DFT results

## Cs2GeSe3 in C2/m, no. 12
r²SCAN+rVV10 results
r²SCAN fraction of the positive part of CTE(300 K) compensated by modes with γi < 0: 2 %